Simulation summary

At the B3LYP-D4/C-PCM with 12 explicit outer waters level, the aqueous [Ti(C6H7O7)(OH)(H2O)3]²⁺ ion (octahedral, singlet, ligand bound by 1 alcohol O and 1 carboxyl O, protonated at carboxyl O ×3; ligand, in any protonation state: citrate) shows a mean bond length from Ti to the ligand's alcohol O of 1.824 Å, a dav(Ti–O_carboxyl) of 2.128 angstrom, a d_avg(Ti–OH) of 1.753 angstrom, an average titanium–water bond length of 2.064 angstrom, a number of solute–outer water hydrogen bonds with the solute as donor of 9 and a number of hydrogen bonds donated to the solute by outer-shell water molecules of 1.